NbWTiO9 [P3m1] was studied in r2SCAN meta-GGA (remark: doubtful), where its net spin moment equals 0.25 μB per atom.
HfZrGe2O8 [I-4m2] was studied in DFT (PBEsol), where its directionally averaged long-wavelength refractive index equals 2.108 and its birefringence (n_e − n_o) equals 0.118.
AuH4WNS4 [I-4] (on the lattice of AgH4WNS4) was studied in MACE-MPA-0+D3(BJ) (machine-learned potential) (remark: without LO-TO splitting), where its highest-frequency Γ mode without LO–TO splitting equals 3199 cm⁻¹.
Within r2SCAN meta-GGA, SrYZn2Ga2 [P-3m1] is found to have a compression modulus of 57 GPa.